Simulation summary

rhombohedral Ti₃Nb₂Ga₂ (space group R-3m)
functional: r²SCAN
plasma frequency: 2.84 eV
rms Fermi velocity: 2.24 ×10⁵ m/s
resistivity times mean free path: 15.0 ×10⁻¹⁶ Ω m²
lowest plasma frequency: 2.61 eV
highest plasma frequency: 3.24 eV
resistivity times mean free path along best axis: 11.9 ×10⁻¹⁶ Ω m²

La4InN (space group Cmcm)
functional: r²SCAN
plasma frequency: 2.60 eV
rms Fermi velocity: 3.18 ×10⁵ m/s
resistivity times mean free path: 24.2 ×10⁻¹⁶ Ω m²
lowest plasma frequency: 1.84 eV
highest plasma frequency: 3.49 eV
resistivity times mean free path along best axis: 13.8 ×10⁻¹⁶ Ω m²

Ba2AuGe (space group Cmcm)
functional: r²SCAN
plasma frequency: 3.04 eV
rms Fermi velocity: 4.73 ×10⁵ m/s
resistivity times mean free path: 26.5 ×10⁻¹⁶ Ω m²
lowest plasma frequency: 0.77 eV
highest plasma frequency: 3.88 eV
resistivity times mean free path along best axis: 17.7 ×10⁻¹⁶ Ω m²

orthorhombic antimony (space group Pmma)
functional: r2SCAN+rVV10
plasma frequency: 6.49 eV
rms Fermi velocity: 12.0 ×10⁵ m/s
resistivity times mean free path: 15.5 ×10⁻¹⁶ Ω m²
lowest plasma frequency: 3.58 eV
highest plasma frequency: 9.70 eV
resistivity times mean free path along best axis: 7.84 ×10⁻¹⁶ Ω m²